{"compound": "Cs3RbSc4S8", "space_group": "R3m, #160", "method": "SG4", "remark": "doubtful", "directionally averaged hole effective mass (harmonic mean) [m₀]": 0.555}
{"compound": "LiCuGa2Se4", "space_group": "I-42m, #121", "method": "HSE06 hybrid DFT", "directionally averaged hole effective mass (harmonic mean) [m₀]": 0.453}
{"compound": "ScAlO3", "space_group": "P2_1/m, #11", "method": "DFT (PBEsol)", "remark": "doubtful", "directionally averaged hole effective mass (harmonic mean) [m₀]": 2.296}
{"compound": "BaSr3Cu2As2O2", "space_group": "Pm, #6", "method": "r2SCAN meta-GGA", "directionally averaged hole effective mass (harmonic mean) [m₀]": 0.338, "G_VRH [GPa]": 36.05, "Hill Young's modulus E_H [GPa]": 89.96, "excess enthalpy over a mechanical mixture of P21/m Ba2CuAsO and P21/m Sr2CuAsO [meV atom⁻¹]": 18.32, "Voigt-Reuss-Hill Poisson ratio ν_VRH": 0.248, "polycrystalline P-wave velocity [km s⁻¹]": 4.486}
{"compound": "Ag2CuPS4", "space_group": "I-4, #82", "method": "DFT (PBEsol)", "directionally averaged hole effective mass (harmonic mean) [m₀]": 0.805, "G_VRH [GPa]": 14.51, "Hill Young's modulus E_H [GPa]": 40.90, "C11 [GPa]": 97.14, "C12 [GPa]": 71.08}
{"compound": "BaLaCuS3", "space_group": "P21/m", "method": "AM05", "directionally averaged hole effective mass (harmonic mean) [m₀]": 1.579}
{"compound": "Cd2HgZn2Se5", "space_group": "R3m, #160", "method": "r2SCAN meta-GGA", "directionally averaged hole effective mass (harmonic mean) [m₀]": 0.217}
{"compound": "Rb2GeClBr3", "space_group": "Immm", "method": "vdW-DF2", "directionally averaged hole effective mass (harmonic mean) [m₀]": 0.285, "G_VRH [GPa]": 7.24, "Hill Young's modulus E_H [GPa]": 19.15, "Voigt-Reuss-Hill Poisson ratio ν_VRH": 0.324, "polycrystalline P-wave velocity [km s⁻¹]": 2.916, "S-wave velocity of the polycrystalline material [km s⁻¹]": 1.489}
{"compound": "PdSeO3", "space_group": "C2/m, #12", "system": "2D sheet, 2 layers thick", "method": "rVV10", "directionally averaged hole effective mass (harmonic mean) [m₀]": 1.639}
{"compound": "YLuH2O2S2", "space_group": "Pm, #6", "method": "LAK", "directionally averaged hole effective mass (harmonic mean) [m₀]": 1.057}
{"compound": "GaAl3AsP2Bi", "space_group": "Cm", "method": "r2SCAN meta-GGA", "directionally averaged hole effective mass (harmonic mean) [m₀]": 0.217, "G_VRH [GPa]": 42.05, "Hill Young's modulus E_H [GPa]": 105.3, "excess enthalpy over a mechanical mixture of R3m GaAl3P3Bi and R3m GaAl3As3Bi [meV atom⁻¹]": 2.562, "Voigt-Reuss-Hill Poisson ratio ν_VRH": 0.253, "polycrystalline P-wave velocity [km s⁻¹]": 5.395}
{"compound": "Ag4AlInGa2S8", "space_group": "C2/m", "method": "DFT (PBEsol)", "directionally averaged hole effective mass (harmonic mean) [m₀]": 0.741, "excess enthalpy over a mechanical mixture of P-3m1 Ag2InGaS4 and P-3m1 Ag2AlGaS4 [meV atom⁻¹]": 0.943}
{"compound": "Sr3Ca3Ga4P8", "space_group": "C2", "method": "r2SCAN meta-GGA", "directionally averaged hole effective mass (harmonic mean) [m₀]": 0.350, "excess enthalpy over a mechanical mixture of C2/c Sr3Ga2P4 and C2/c Ca3Ga2P4 [meV atom⁻¹]": 8.074}
{"compound": "Ba4Mg4Si3Ge", "space_group": "Pm, #6", "method": "r2SCAN meta-GGA", "remark": "doubtful: the gap is so narrow that the bands may be inverted", "directionally averaged hole effective mass (harmonic mean) [m₀]": 0.236}
{"compound": "Cs2HfBr4ClI", "space_group": "I4mm", "method": "r2SCAN meta-GGA", "directionally averaged hole effective mass (harmonic mean) [m₀]": 0.931, "G_VRH [GPa]": 6.05, "Hill Young's modulus E_H [GPa]": 15.28, "C11 [GPa]": 19.29, "C12 [GPa]": 4.71, "C13 [GPa]": 7.94}
{"compound": "K2TlBr3", "space_group": "Immm, #71", "method": "LAK", "remark": "doubtful", "directionally averaged hole effective mass (harmonic mean) [m₀]": 1.016}
{"compound": "Al3Ga3P5As", "space_group": "P1", "method": "DFT (PBEsol)", "directionally averaged hole effective mass (harmonic mean) [m₀]": 0.274, "G_VRH [GPa]": 47.59, "Hill Young's modulus E_H [GPa]": 119.9, "frequency of the highest optical mode at Γ in the computed cell [cm^-1]": 437.8, "excess enthalpy over a mechanical mixture of C2 Ga6P5As and C2 Al6P5As [meV atom⁻¹]": 3.968, "Voigt-Reuss-Hill Poisson ratio ν_VRH": 0.260}
{"compound": "In3Al2AsSb4", "space_group": "I-4m2", "method": "r2SCAN meta-GGA", "directionally averaged hole effective mass (harmonic mean) [m₀]": 0.090}
{"compound": "Li3Hg2In3Se3S5", "space_group": "P1, #1", "method": "HISS", "directionally averaged hole effective mass (harmonic mean) [m₀]": 0.508, "excess enthalpy over a mechanical mixture of P-4 Li3Hg2In3Se8 and P-4 Li3Hg2In3S8 [meV atom⁻¹]": 7.340}
{"compound": "Cd2ZrO4", "space_group": "P4_322, #95", "method": "DFT (PBEsol)", "remark": "doubtful", "directionally averaged hole effective mass (harmonic mean) [m₀]": 1.650}
{"compound": "YPSe4", "space_group": "P-1, #2", "system": "2D sheet, 1 layer thick", "method": "r2SCAN+D3(BJ)-ATM", "directionally averaged hole effective mass (harmonic mean) [m₀]": 1.115}
{"compound": "ZrPtSSe3", "space_group": "Pm, #6", "system": "2D sheet, 3 layers thick", "method": "rVV10", "remark": "doubtful: the gap is so narrow that the bands may be inverted", "directionally averaged hole effective mass (harmonic mean) [m₀]": 1.447}
{"compound": "Cd2Zn3S4Se", "space_group": "I-4m2, #119", "method": "DFT (PBEsol)", "directionally averaged hole effective mass (harmonic mean) [m₀]": 0.299, "G_VRH [GPa]": 25.01, "Hill Young's modulus E_H [GPa]": 66.90, "C11 [GPa]": 108.6, "C12 [GPa]": 36.64}
{"compound": "PdN2O6", "space_group": "P2_1/c, #14", "system": "2D sheet, 1 layer thick", "method": "r2SCAN+rVV10", "remark": "doubtful", "directionally averaged hole effective mass (harmonic mean) [m₀]": 3.055}